Calculated properties

| formula | symmetry | case | theory | remark | result | measured |
|---|---|---|---|---|---|---|
| Si2GeO6 | C222 | - | PBEsol | doubtful | cell parameter a 5.132 angstrom; average nearest-neighbor distance ⟨d_NN⟩ 1.627 angstrom | - |
| trigonal ordered K0.5Na0.5Cl | P-3m1 | (0001) biaxial strain, ε = -0.75% | PBE | - | cell parameter a 4.132 angstrom; c 7.350 angstrom; calculated density 2.032 g/cm³; average nearest-neighbor distance ⟨d_NN⟩ 2.956 angstrom; shortest bond length from K to its first coordination sphere 3.133 angstrom; longest K–neighbour distance in the first coordination sphere 3.133 angstrom | unstrained K0.5Na0.5Cl (alloy, Fm-3m): density = 2.0368 g/cm³ (directly measured bulk density, includes Schottky defects) |